First-principles data

- LiPdH [P4/mmm]: r²SCAN net spin moment 0.00 μB per atom
- calcium zirconium borate [R-3]: r²SCAN net spin moment 0.00 μB per atom
- BaErCuSe3 [Cmcm]: r²SCAN (remark: 4f moments left out) net spin moment 0.00 μB per atom
- LiSr2CuO4 [I4/mmm]: r²SCAN net spin moment 0.00 μB per atom